First-principles data

Ru (P6$_3$/mmc), B adatom on the (0001) surface, unreconstructed, with the B step (close-packed, with a triangular microfacet), on the vicinal (01-19) surface with terraces 10.5 Å wide on average, between A and B steps in turn, one B per 8.1 Å of step, with B at the step, in an fcc hollow, bonded to 2 Ru of the step's edge and 1 Ru of the terrace by DFT (PBEsol) → vertical position with respect to the bulk-terminated step edge (positive upward) 1.18 Å, lateral position relative to the bulk-terminated step edge (lower-terrace side positive) -0.69 Å, closest B-Ru contact 2.00 Å
Cu (Fm-3m), adsorbed atomic Br on the (111) surface, unreconstructed, with the A step (close-packed, with a square microfacet), on the vicinal (557) surface with terraces 12.4 Å wide, one Br per 7.6 Å of step, with Br at the step, bonded to 2 Cu of the step's edge by DFT (PBEsol) → vertical position with respect to the bulk-terminated step edge (positive upward) 1.82 Å, lateral position relative to the bulk-terminated step edge (lower-terrace side positive) 0.48 Å, closest Br-Cu contact 2.35 Å
Al (Fm$\bar{3}$m), F adatom on the (111) surface, unreconstructed vicinal (332), close-packed B-type steps (triangular microfacet), terrace width 13.1 Å, one F per 8.5 Å of step length, F at a step site bound to 1 step-edge Al by DFT (PBEsol) → vertical position with respect to the bulk-terminated step edge (positive upward) 1.46 Å, lateral position relative to the bulk-terminated step edge (lower-terrace side positive) 0.80 Å, closest F-Al contact 1.69 Å
AlRu (Pm$\bar{3}$m), H adatom on the (110) surface, unreconstructed vicinal (5 4 $\bar{1}$) surface, steps along [1$\bar{1}$1], 10.9 Å terraces, one H per 10.3 Å of step, H at the step bonded to 1 step-foot Ru and 1 step-edge Ru by DFT (PBEsol) → vertical position with respect to the bulk-terminated step edge (positive upward) -0.26 Å, lateral position relative to the bulk-terminated step edge (lower-terrace side positive) 1.36 Å, closest H-Ru contact 1.77 Å